Ga2S3 (P6122) was studied in r²SCAN, where its elastic constant (C11) equals 83.7 GPa, its elastic constant (C12) equals 28.7 GPa, its elastic constant (C13) equals 19.8 GPa, its elastic constant (C33) equals 58.5 GPa and its elastic constant (C44) equals 23.4 GPa.
Ti2FeNiBi2 (I-42d, #122) was studied in r²SCAN, where its elastic constant (C11) equals 190 GPa, its elastic constant (C12) equals 47.6 GPa, its elastic constant (C13) equals 47.3 GPa, its elastic constant (C33) equals 191 GPa, its elastic constant (C44) equals 49.7 GPa and its elastic constant (C66) equals 45.5 GPa.
Within r²SCAN, ZrNiIr (Imma, #74) is found to have an elastic constant (C11) of 353 GPa, an elastic constant (C12) of 149 GPa, an elastic constant (C13) of 179 GPa, an elastic constant (C22) of 378 GPa, an elastic constant (C23) of 152 GPa and an elastic constant (C33) of 326 GPa.
Within r²SCAN, Mg2AgZnGa (P2_1/m, #11) is found to have an elastic constant (C44) of 40.7 GPa, an elastic constant (C55) of 19.2 GPa, an elastic constant (C66) of 22.2 GPa, an elastic constant (C15) of -6.9 GPa, an elastic constant (C25) of -2.7 GPa and an elastic constant (C35) of 13.2 GPa.
Within r²SCAN, SrFe2Ge2 (C2/m, #12) is found to have an elastic constant (C44) of 43.3 GPa, an elastic constant (C55) of 54.6 GPa, an elastic constant (C66) of 59.7 GPa, an elastic constant (C15) of -26.3 GPa, an elastic constant (C25) of 7.4 GPa and an elastic constant (C35) of 10.0 GPa.
Within r²SCAN, 2-MnP4 (P-1) is found to have an elastic constant (C11) of 344 GPa, an elastic constant (C12) of 85.3 GPa, an elastic constant (C13) of 38.2 GPa, an elastic constant (C22) of 320 GPa, an elastic constant (C23) of 33.6 GPa and an elastic constant (C33) of 319 GPa.
Within r²SCAN, LuCuO3 (Pnma, #62) is found to have an elastic constant (C44) of 85.5 GPa, an elastic constant (C55) of 64.9 GPa and an elastic constant (C66) of 77.8 GPa.
Ti4AlSnC2 (P-6m2, #187) was studied in r²SCAN, where its elastic constant (C11) equals 307 GPa, its elastic constant (C12) equals 76.3 GPa, its elastic constant (C13) equals 67.9 GPa, its elastic constant (C33) equals 285 GPa and its elastic constant (C44) equals 111 GPa.